{"formula": "In2Ag3Au4", "sg": "C2/m, no. 12", "case": "(1 0 0) surface, 8.8 Å film", "xc": "r2SCAN+SOC", "remark": "doubtful", "density of states within about 0.2 eV of the Fermi level [states/eV per atom]": 0.300}
{"formula": "Ga2CuAu4", "sg": "Pbam, no. 55", "case": "(1 1 0) surface, 10.9 Å film", "xc": "DFT (PBEsol)", "density of states within about 0.2 eV of the Fermi level [states/eV per atom]": 0.322}
{"formula": "InTi8", "sg": "I4/mmm, no. 139", "case": "(0 0 1) surface, 5.9 Å film", "xc": "r2SCAN+rVV10", "density of states within about 0.2 eV of the Fermi level [states/eV per atom]": 1.136}
{"formula": "ZnCuMg6", "sg": "I4/mmm, no. 139", "case": "(1 0 0) surface, 8.8 Å film", "xc": "HISS", "remark": "doubtful", "density of states within about 0.2 eV of the Fermi level [states/eV per atom]": 0.300}
{"formula": "YIrSi", "sg": "Pnma", "case": "(010) surface, 4.2 Å film", "xc": "r2SCAN meta-GGA", "density of states within about 0.2 eV of the Fermi level [states/eV per atom]": 0.716}
{"formula": "AlFe5Ti4", "sg": "P4/mmm, no. 123", "xc": "r2SCAN meta-GGA", "density of states within about 0.2 eV of the Fermi level [states/eV per atom]": 0.303}
{"formula": "Pt3Mo", "sg": "I4/mmm, no. 139", "case": "(1 0 0) surface, 7.7 Å film", "xc": "DFT-LDA", "density of states within about 0.2 eV of the Fermi level [states/eV per atom]": 0.843}
{"formula": "CaMg6Y2", "sg": "P6/mmm", "xc": "TM", "density of states within about 0.2 eV of the Fermi level [states/eV per atom]": 0.929}
{"formula": "CuPtZr4", "sg": "P4/mmm, no. 123", "case": "(1 1 0) surface, 9.3 Å film", "xc": "r2SCAN meta-GGA", "density of states within about 0.2 eV of the Fermi level [states/eV per atom]": 0.941}
{"formula": "Ru5PdGa6", "sg": "Immm", "case": "(001) surface, 19.1 Å film", "xc": "HSE06 hybrid DFT", "density of states within about 0.2 eV of the Fermi level [states/eV per atom]": 0.350}
{"formula": "Au2Ca3Sr4", "sg": "C2/m, no. 12", "case": "(0 1 0) surface, 6.2 Å film", "xc": "r2SCAN+D4", "density of states within about 0.2 eV of the Fermi level [states/eV per atom]": 0.942}
{"formula": "Sc2ZnN", "sg": "Cmcm", "case": "(001) surface, 13.3 Å film", "xc": "GAM", "density of states within about 0.2 eV of the Fermi level [states/eV per atom]": 0.768}
{"formula": "AlAg4La5", "sg": "P4/mmm, no. 123", "case": "(1 0 1) surface, 11.0 Å film", "xc": "HSE06 hybrid DFT", "density of states within about 0.2 eV of the Fermi level [states/eV per atom]": 0.712}
{"formula": "LiC6", "sg": "P6/mmm, no. 191", "case": "(10-10) surface, 7.5 Å film", "xc": "WC", "density of states within about 0.2 eV of the Fermi level [states/eV per atom]": 0.303}
{"formula": "Co3Mn3Si2", "sg": "R3m, no. 160", "case": "(11-20) surface, 7.9 Å film", "xc": "HSE03", "density of states within about 0.2 eV of the Fermi level [states/eV per atom]": 0.246, "spin polarisation near the Fermi level [%]": 23.22, "largest spin moment on one atom [μB]": 4.161}
{"formula": "Ti7HfN4", "sg": "Imm2, no. 44", "case": "(0 1 0) surface, 10.4 Å film", "xc": "HSE06 hybrid DFT", "density of states within about 0.2 eV of the Fermi level [states/eV per atom]": 0.392}
{"formula": "Zn2MgSrGe2", "sg": "P-3m1, no. 164", "xc": "HSE12s", "density of states within about 0.2 eV of the Fermi level [states/eV per atom]": 0.106}
{"formula": "MgLaPdAg", "sg": "R3m", "case": "(11-20) surface, 9.3 Å film", "xc": "r2SCAN meta-GGA", "density of states within about 0.2 eV of the Fermi level [states/eV per atom]": 0.603}
{"formula": "Al3In2PdY3", "sg": "P-62m, no. 189", "case": "(10-10) surface, 12.3 Å film", "xc": "HSE06 hybrid DFT", "density of states within about 0.2 eV of the Fermi level [states/eV per atom]": 0.481}
{"formula": "PdCo2Fe2", "case": "(101)-oriented slab, about 11 Å thick (on the ordered crystal's own axes), with Mn for the outermost Co", "xc": "DFT (PBEsol)", "density of states within about 0.2 eV of the Fermi level [states/eV per atom]": 0.785, "spin polarisation near the Fermi level [%]": -45.25, "largest spin moment on one atom [μB]": 3.836}
{"formula": "BiIn2Sr", "sg": "Pmmn, no. 59", "case": "(1 0 0) surface, 9.7 Å film", "xc": "DFT-LDA", "density of states within about 0.2 eV of the Fermi level [states/eV per atom]": 0.358}
{"formula": "AlLaGe2", "sg": "Cmcm, no. 63", "case": "(0 0 1) surface, 7.1 Å film", "xc": "BEEF-vdW", "remark": "doubtful", "density of states within about 0.2 eV of the Fermi level [states/eV per atom]": 0.403}
{"formula": "Ni5Ir", "sg": "P-62m, no. 189", "case": "(10-10) surface, 3.8 Å film", "xc": "HSE03", "density of states within about 0.2 eV of the Fermi level [states/eV per atom]": 0.310, "spin polarisation near the Fermi level [%]": -13.72, "largest spin moment on one atom [μB]": 1.296}
{"formula": "Ni2Pt3Co3", "sg": "Immm, no. 71", "case": "(1 0 0) surface, 7.3 Å film", "xc": "r2SCAN meta-GGA", "density of states within about 0.2 eV of the Fermi level [states/eV per atom]": 0.975, "spin polarisation near the Fermi level [%]": -65.57, "largest spin moment on one atom [μB]": 2.212}